DFT results

NH3* dissociation to NH2* + H* on O/Mo(110) with 10.7 O atoms/nm², slab area 1.12 × 10⁻¹⁴ cm² per cell
functional: RPBE//rev-vdW-DF2
remark: the layer has a lower arrangement that the search missed; the barrier may be too high, as the path starts above the reactants' lowest state; any barrier to entering the layer is left out
E_TS − E(gas-phase reactant): 0.56 eV

Ru(CO)5* dissociation into Ru(CO)4* and CO* on Ru(0001)
functional: optB88-vdW//rev-vdW-DF2
remark: the same calculation in rev-vdW-DF2 missed its lab check; it probably has a faster way to split; a reactant or product has no intact minimum
E_TS − E(gas-phase reactant): -4.31 eV